Calculated properties

Calculations on a surface Ta atom (bonded to 5 N, and to Cl of the adsorbate; 0.5 Å below the adsorbate-free surface's top heavy atom; one of 2 alike) beside reacted SOCl2 (split into OS (on Ta) and 2 × Cl (on Ta)) on bare cubic TaN(100), distorted (coverage 0.65 per nm²) with RPBE ΔSCF on r2SCAN+rVV10 geometries (remark: its lab check passed, but had no case like this; the thin slab distorts; the surface is metastable, as it has a lower form; the slab is probably too thin, so it may be 0.4 eV off; other products may be lower) yield a binding energy offset of the tantalum 4f7/2 photoemission peak from the substrate's own peak of 0.03 eV.